RuO2 (P42/mnm), -2.25% biaxial strain in the (001) plane by HSE06 (remark: without LO-TO splitting) -> top zone-centre optical mode 782 1/cm; vs experimental value: unstrained RuO2 (rutile, P42/mnm): highest zone-centre phonon 716 cm⁻¹ (single crystal, B2g, highest of Raman-active modes only, Raman scattering)
CaAgInSe3 (Cm) by HSE06 -> crystal density 4.506 g/cc, mean nearest-neighbour distance 2.635 Å, a 14.70 Å, lattice parameter b 4.386 Å, unit-cell parameter c 6.321 Å, conventional unit-cell parameter β 115.3 deg
MnIrBr6 (R-3) by r²SCAN -> net magnetic moment μ 0.00 μ_B/atom
LaAuSi (Pmma) by r²SCAN -> λep 0.636, mean free path of electrons at 300 K 4.079 nm